Computed values

When an Al(001) coating on HfSi(111) (FeB type) is calculated with r²SCAN+rVV10, the work of separation is 2.46 J/m², the work of adhesion (at most twice the metal's surface energy) is 2.39 J/m², the contact angle is 0 degrees and the spacing is 1.47 Å. When Mg2Ge(111) on TeO2(110) is calculated with r²SCAN+rVV10, the work of separation is 1.47 J/m², the shortest distance across is 1.91 Å and the interface dipole is -0.22 eV. We ran r²SCAN+rVV10 on HoAs(100) on Ba5Ta4O15(0001) (remark: this method failed a lab check: work of separation) and found that its work of separation is 0.47 J/m². We ran r²SCAN+rVV10 on Pnma Ca2GeO4(010) on Pcca BiGaO3(001) and found that its work of separation is 1.34 J/m², its shortest distance across is 1.87 Å and its interface dipole is -1.68 eV.